Simulation summary

Within r²SCAN, FeZn in P4/mmm is found to have a net moment of 1.26 μB/atom. Fe₃CaO₅ in Cmcm was studied in r²SCAN, where its net moment equals 0.00 μB/atom.